{"compound": "aluminum tungstate", "space_group": "Pbcn", "method": "MS2", "bulk modulus K [GPa]": 55}
{"compound": "monoclinic zirconia", "space_group": "P2_1/c", "method": "SCAN", "bulk modulus K [GPa]": 188, "lab value": "bulk modulus = 210 GPa (ZrO2 type, 7-coordinated)"}
{"compound": "euclase (BeAlSiO5H)", "method": "r²SCAN", "bulk modulus K [GPa]": 158, "lab value": "bulk modulus = 159 GPa (euclase, single crystal, isothermal, pressure derivative assumed 4, static compression)"}
{"compound": "B2 nitinol", "space_group": "Pm-3m", "method": "BEEF-vdW", "bulk modulus K [GPa]": 155, "lab value": "bulk modulus = 140 GPa (B2)"}